{"compound": "rock-salt cadmium oxide(001) surface", "system": "11.8 Å thin film", "method": "DFT (PBEsol)", "surface energy [J/m2]": 0.68, "lab value": "CdO (Fm-3m): mean surface energy 0.5 J/m² (rough surface enthalpy from heat of dissolution of powder, heat of solution calorimetry)"}
{"compound": "PtPdNi2", "space_group": "Pmmm", "method": "r2SCAN meta-GGA", "magnetic moment [μB/atom]": 0.64}
{"compound": "Si2Ge2H", "system": "sheet, with F for the outermost H", "method": "r2SCAN meta-GGA", "mean distance to the nearest neighbour [Å]": 2.128, "height between the outermost atoms [Å]": 13.86, "distance from a replaced site to the nearest atom of the rest of the film [Å]": 1.747}
{"compound": "α-cristobalite germanium dioxide(001) surface", "space_group": "P4_12_12, no. 92", "system": "10.8 Å thin film", "method": "HSE06@PBE", "calculated band gap [eV]": 4.06, "lab value": "bulk GeO2 (rutile, P42/mnm): band gap 4.68 eV"}
{"compound": "SnGe5", "space_group": "P3m1, no. 156", "system": "Mn-on-Sn substitution, 1/4 substitution", "method": "DFT (PBE)", "remark": "doubtful", "density of states within about 0.4 eV of the Fermi level [states/eV per atom]": 0.172, "spin polarisation near the Fermi level [%]": 28.13}
{"compound": "CoFe", "space_group": "Cmmm", "system": "(010) surface, 12.1 Å film", "method": "DFT (PBE)", "magnetic moment [μB/atom]": 2.25}
{"compound": "SnTiS2Se2", "space_group": "P2/m, no. 10", "method": "PBE+D3(BJ)", "lattice constant a [Å]": 5.791, "lattice constant b [Å]": 3.564, "lattice constant c [Å]": 6.384}
{"compound": "AlGaNAs", "space_group": "R3m, no. 160", "system": "Hg-on-Al substitution, 1/7 substitution", "method": "r2SCAN meta-GGA", "remark": "doubtful: it includes the strain energy of another functional's geometry", "substitution energy [eV]": 0.93}